DFT results

When Ti₂Pb₂P₃Cl₃ (P6̄m2, hexagonal) (at p = 1 GPa) is calculated with vdW-DF-C09, the electronic density of states near the Fermi level (within about 0.2 eV) is 0.390 states/eV per atom.

We ran DFT (PBE) on hexagonal dicobalt germanide (at p = 2 GPa) and found that its electronic density of states near the Fermi level (within about 0.2 eV) is 1.092 states/eV per atom.

We ran SCAN on TiC₂ (titanium dicarbide) (P6/mmm, hexagonal) and found that its electronic density of states near the Fermi level (within about 0.2 eV) is 0.256 states/eV per atom and its average electron speed at the Fermi level is 5.645 10⁵ m/s.

When CoNiSi4 (R-3m) is calculated with DFT (PBE), the electronic density of states near the Fermi level (within about 0.2 eV) is 0.178 states/eV per atom.